Calculated properties

With LAK, we obtain for a (10-10)-oriented surface of wurtzite aluminum arsenide (3.5 Å thick layer) (remark: doubtful: it includes the strain energy of another functional's geometry) a surface formation energy of 0.60 J m⁻².

Calculations on W substituting for Lu (13-fold site) in Lu8Te (P-62m) (1 in 24) with r2SCAN meta-GGA yield a ΔE_sub of 2.43 eV.

Calculations on a neutral N vacancy (site 2 of 3) in Sc4AlN5 (R-3m) (40-atom cell) with DFT (PBE) yield a mean outward NN displacement Δr around the defect of 0.061 Å and a displacement d_max of the most displaced host atom of 0.062 Å.

With r2SCAN meta-GGA, we obtain for K2PtCl6-type WRb2Cl6 a lattice parameter a of 9.971 Å. When WRb2Cl6 (Fm-3m) is measured, a = 10 Å (K2PtCl6 type, X-ray powder diffraction).

With DFT (PBE), we obtain for an Ag substitutional on Mg in CdMg2As2 (P-4m2) (Ag doping level: 8.33%) an electronic density of states near the Fermi level (within about 0.4 eV) of 0.193 states/eV per atom.

Calculations on MoWS3Se (Pm) with PBE+D3(BJ) yield a mean atomic volume of 18.0 Å^3/atom.

Calculations on a S substitutional on P (site 4 of 5) in Al2Ga3P5 (Cm) (substitution level 1/15) with MACE-MPA-0 (machine-learned potential) yield a ΔE_sub of -0.26 eV.

Calculations on neutral Li in an interstitial position in NbS2Cl2 (C2/m) (30-site supercell, all Δμ = 0 relative to the elemental phases) with DFT (PBE) (remark: doubtful: it includes the strain energy of another functional's geometry) yield an energy of formation of -0.85 eV.

Calculations on SnZrSe4 (P2/m) with PBE+D3(BJ) yield a lattice parameter a of 5.975 Å, a unit-cell parameter b of 3.773 Å, a lattice parameter c of 6.706 Å, a density of 5.780 g/cc, a mean nearest-neighbour distance of 2.698 Å and a conventional unit-cell parameter β of 92.20 °.

Calculations on a (100)-oriented surface of AlSb (aluminum antimonide) (I-4m2) (8.2 Å thick layer) with PW91 yield an electronic density of states near the Fermi level (within about 0.2 eV) of 0.476 states/eV per atom.

With HSE06@PBE, we obtain for a sheet of ZnI2O6 (P3) (2 layers) (remark: doubtful) an E_vac − E_VBM of 6.03 eV.

Calculations on a sheet of In2TeSe (R3m) (2 layers) with r²SCAN+D3(BJ) (remark: doubtful) yield an E_vac − E_VBM of 5.83 eV.

With revPBE, we obtain for a (001)-oriented surface of CrB-type NiZr (12.2 Å thick layer) (remark: doubtful: it includes the strain energy of another functional's geometry) a surface formation energy of 1.99 J m⁻².

Calculations on a (11-20)-oriented surface of Ga4InAs5 (R3m) (6.2 Å thick layer) with DFT (PBE) yield a theoretical E_gap of 0.41 eV. In the lab, Ga0.8In0.2As (alloy, F-43m) shows a band gap of 1.13 eV (film, 300 K, direct; epitaxial single crystal on (100) GaAs, n = 1e17-1e18 cm-3, electroreflectance).

With r2SCAN meta-GGA, we obtain for a Si substitutional on B in cristobalite-like boron phosphate (substitution level 1/5) a lattice parameter a of 4.569 Å, a lattice parameter c of 6.584 Å, an average bond length at the dopant site (4 nearest neighbors) of 1.762 Å and a change in average atomic volume of 8.792 %.

With HSE06@PBE, we obtain for a (010)-oriented surface of Al2GaIn2As5 (Cm) (4.1 Å thick layer) an E_vac − E_VBM of 5.70 eV.